| Compound | Symmetry | Case | Theory | Remark | Result |
|---|---|---|---|---|---|
| zinc-blende GaAs | F-43m | O on As's site next to interstitial H, net spin 0 μB at charge +2 and 1 μB at charge +1 | r2SCAN | one charge is never the lowest (negative U); such values missed their lab check | E(q = +2, Req of q = +1) − E(q = +2, Req of q = +2) 0.47 eV; E(q = +1, Req of q = +2) − E(q = +1, Req of q = +1) 0.51 eV |
| HfZrO4 | Pc | Mg–vacancy defect pair (Mg_Hf–V_O), on the O site with 2 Hf + 1 Zr neighbours at a mean 2.11 Å, net spin 0 μB at charge 0 and 1 μB at charge -1 | HSE06 | such values missed their lab check | E(q = 0, Req of q = -1) − E(q = 0, Req of q = 0) 1.16 eV; Huang–Rhys factor in charge state 0, starting from the geometry of charge state -1 33; effective harmonic phonon energy of the q = 0 potential energy curve in the 0/-1 configuration coordinate diagram 29 meV; E(q = -1, Req of q = 0) − E(q = -1, Req of q = -1) 1.06 eV; Huang–Rhys factor in charge state -1, starting from the geometry of charge state 0 30; effective harmonic phonon energy of the q = -1 potential energy curve in the 0/-1 configuration coordinate diagram 29 meV |
| C-type Y2O3 | - | Ti incorporated on the Y sublattice, on the Y site with 6 O neighbours at a mean 2.28 Å, net spin 1 μB at charge +2 and 0 μB at charge +1, in a metastable form at charge +1 | HISS | from an extrapolated curve; such values missed their lab check | E(q = +2, Req of q = +1) − E(q = +2, Req of q = +2) 1.63 eV; Huang–Rhys factor in charge state +2, starting from the geometry of charge state +1 47 |
| GaN | - | F–H defect pair (F_i–H_i), net spin 1 μB at charge +1 and 0 μB at charge 0, in a metastable form at charge 0 | DD-r²SCAN | the same atoms are lower as another defect; from an extrapolated curve; such values missed their lab check | E(q = +1, Req of q = 0) − E(q = +1, Req of q = +1) 1.63 eV; Huang–Rhys factor in charge state +1, starting from the geometry of charge state 0 41 |
| low quartz (SiO2) | - | S–Sn defect pair (S_O–Sn_Si), net spin 0 μB at charge +2 and 1 μB at charge +1, in a metastable form at charge +2 | r2SCAN | it has rearranged away from the named sites; one charge is never the lowest (negative U); one charge would lose its carrier to a band; such values missed their lab check | E(q = +1, Req of q = +2) − E(q = +1, Req of q = +1) 3.30 eV |
| monoclinic HfO2 | P21/c | interstitial Ni atom, net spin 0 μB at charge +2 and 1 μB at charge +1 | HSE06 | a lower electronic state was found; such values missed their lab check | E(q = +2, Req of q = +1) − E(q = +2, Req of q = +2) 1.35 eV; Huang–Rhys factor in charge state +2, starting from the geometry of charge state +1 26; effective harmonic phonon energy of the q = +2 potential energy curve in the +2/+1 configuration coordinate diagram 47 meV; E(q = +1, Req of q = +2) − E(q = +1, Req of q = +1) 1.36 eV; Huang–Rhys factor in charge state +1, starting from the geometry of charge state +2 29; effective harmonic phonon energy of the q = +1 potential energy curve in the +2/+1 configuration coordinate diagram 43 meV |
| α-SnO | P4/nmm | interstitial Ta | DD-RSH-CAM | an unsure finite-size correction; a lower state may be missing; a charge may not be stable; unreliable, as a larger cell changes the relaxation energy greatly; this method missed its lab check on levels | reorganization energy for hole capture by the q = +1 defect 0.37 eV |
| monoclinic ZrO2 | P21/c | As on O's site, on the O site with 3 Zr neighbours at a mean 2.09 Å, net spin 1 μB at charge +6 and 0 μB at charge +5, in a metastable form at charge +5 | HSE06 | it has rearranged away from the named sites; one charge is never the lowest (negative U); an unsure charge correction; such values missed their lab check | E(q = +6, Req of q = +5) − E(q = +6, Req of q = +6) 1.29 eV; Huang–Rhys factor in charge state +6, starting from the geometry of charge state +5 40; effective harmonic phonon energy of the q = +6 potential energy curve in the +6/+5 configuration coordinate diagram 27 meV; E(q = +5, Req of q = +6) − E(q = +5, Req of q = +5) 1.54 eV; Huang–Rhys factor in charge state +5, starting from the geometry of charge state +6 46; effective harmonic phonon energy of the q = +5 potential energy curve in the +6/+5 configuration coordinate diagram 30 meV |
| 4H-SiC | - | Cl–H defect pair (Cl_C–H_i), on the quasi-cubic site of C, net spin 1 μB at charge +1 and 0 μB at charge 0, in a metastable form at charge 0 | HISS | depends on the cell's size; such values missed their lab check | E(q = +1, Req of q = 0) − E(q = +1, Req of q = +1) 0.60 eV; Huang–Rhys factor in charge state +1, starting from the geometry of charge state 0 9.9; effective harmonic phonon energy of the q = +1 potential energy curve in the +1/0 configuration coordinate diagram 56 meV; E(q = 0, Req of q = +1) − E(q = 0, Req of q = 0) 0.41 eV; Huang–Rhys factor in charge state 0, starting from the geometry of charge state +1 6.5; effective harmonic phonon energy of the q = 0 potential energy curve in the +1/0 configuration coordinate diagram 56 meV |
| theta-Al2O3 | C2/m | Al vacancy, on the Al site with 4 O neighbours at a mean 1.77 Å, net spin 2 μB at charge -1 and 1 μB at charge -2, in a metastable form at charge -2 | HISS | such values missed their lab check | E(q = -1, Req of q = -2) − E(q = -1, Req of q = -1) 1.59 eV; Huang–Rhys factor in charge state -1, starting from the geometry of charge state -2 23; effective harmonic phonon energy of the q = -1 potential energy curve in the -1/-2 configuration coordinate diagram 63 meV; E(q = -2, Req of q = -1) − E(q = -2, Req of q = -2) 1.61 eV; Huang–Rhys factor in charge state -2, starting from the geometry of charge state -1 22; effective harmonic phonon energy of the q = -2 potential energy curve in the -1/-2 configuration coordinate diagram 68 meV |
| Si | - | Bi–S defect pair (Bi_Si–S_Si), net spin 0 μB at charge +1 and 1 μB at charge 0 | HISS | it has rearranged away from the named sites; such values missed their lab check | E(q = +1, Req of q = 0) − E(q = +1, Req of q = +1) 0.03 eV; Huang–Rhys factor in charge state +1, starting from the geometry of charge state 0 1.1; effective harmonic phonon energy of the q = +1 potential energy curve in the +1/0 configuration coordinate diagram 32 meV; E(q = 0, Req of q = +1) − E(q = 0, Req of q = 0) 0.03 eV; Huang–Rhys factor in charge state 0, starting from the geometry of charge state +1 0.97; effective harmonic phonon energy of the q = 0 potential energy curve in the +1/0 configuration coordinate diagram 30 meV |
| wurtzite ZnO | P63mc | Cu on Zn's site next to interstitial H, net spin 1 μB at charge +1 and 0 μB at charge 0 | HSE06 | such values missed their lab check | E(q = +1, Req of q = 0) − E(q = +1, Req of q = +1) 0.99 eV; Huang–Rhys factor in charge state +1, starting from the geometry of charge state 0 25; effective harmonic phonon energy of the q = +1 potential energy curve in the +1/0 configuration coordinate diagram 36 meV; E(q = 0, Req of q = +1) − E(q = 0, Req of q = 0) 0.86 eV; Huang–Rhys factor in charge state 0, starting from the geometry of charge state +1 29; effective harmonic phonon energy of the q = 0 potential energy curve in the +1/0 configuration coordinate diagram 25 meV |